{"formula": "Y4Rh3Pd", "sg": "P4/mmm", "xc": "r2SCAN+SOC", "density of states N(E) averaged over approximately EF ± 0.2 eV [states/eV per atom]": 0.517}